Simulation summary

We ran HSE06//r²SCAN+rVV10 on the Si(111) surface, reconstructed (2×2) with adatoms and rest atoms and initially bare, after adsorbing 2.0 HCl per square nanometre (1.53 nm² cell) (remark: a rebuilt layer, which a real surface needn't reach; r2SCAN+rVV10 missed its lab check on level shifts) and found that its ΔE_vac vs. the unmodified surface (referenced to the potential deep in the slab) is 0.30 eV.
When polar Pca2₁ Hf₀.₅Zr₀.₅O₂ containing Al on 12.5% of cation sites together with compensating O-site vacancies on 3.12% of O sites (clamped to the polar phase's (001) plane at 0% biaxial strain, in its own lowest orientation, one quasi-random Hf14Zr14Al4O62 cell) is calculated with r²SCAN+rVV10 (remark: not checked against measurements; the best-oriented polar phase is strongly distorted), the smallest of the three pseudocubic lattice parameters is 4.997 angstrom, the intermediate axis length of the pseudocubic unit cell is 5.032 angstrom and the longest pseudocubic lattice parameter is 5.228 angstrom.
We ran ωB97M-V//ωB97X-D3(BJ) on the gas-phase proton-transfer reaction WOCl₃F + HF → WOCl₂F₂ + HCl (remark: this method missed its lab check on activation energies) and found that its activation enthalpy ΔH‡ at 298 K for the singlet pathway from isolated reactants is 16.4 kJ/mol.
When vacancy-assisted In migration in W₂C (P3̄1m, no. 162) (on W's site, paired with a vacancy of W) is calculated with PBEsol on r²SCAN geometries (remark: not checked against measurements; activation energies built on it missed their lab check), the migration barrier within the (001) plane is 3.74 eV, the upper limit on the migration energy for diffusion in all three dimensions is 3.92 eV and the maximum saddle-point energy of the dopant-moving jumps, with the lowest dopant–vacancy pair as zero is 3.74 eV.